Bi$_2$Ba$_4$O (No. 139)
functional: r2SCAN+rVV10
gap slope with pressure: -45.5 meV/GPa
computed gap slope with log volume: 1.69 eV
computed least direct gap slope with log volume: 1.69 eV
hydrostatic bulk modulus: 37.1 GPa

C$_{22}$H$_{18}$Cu$_4$I$_4$N$_4$S$_2$ (No. 2)
functional: r2SCAN+rVV10
gap slope with pressure: -38.1 meV/GPa
computed gap slope with log volume: 0.43 eV
computed least direct gap slope with log volume: 0.35 eV
hydrostatic bulk modulus: 11.3 GPa